When neutral Hᵢ in Zn₂CdTe₃ (space group Cmc2₁) (relative to the pure elements, supercell of 36 atoms) is calculated with PBEsol (remark: doubtful), the formation enthalpy is 1.78 eV.

When a neutral Ga-on-As antisite (site 5 of 6) in InGaAl4As6 (space group Pm) (24-atom cell) is calculated with AK13 (remark: doubtful), the calculated largest eigenvalue gap in the neighborhood of the Fermi level is 0.621 eV.

When delta-FeAl₃Si₂ (space group Pbcn) is calculated with r2SCAN+rVV10, the formation energy from the elements is -0.16 eV/atom.

We ran MACE-MPA-0 (machine-learned potential) on a (010)-oriented surface of Rb₂Li₂PbO₄ (space group C2/m) (5.1 Å thick layer) and found that its γ_surf is 0.80 J m-2.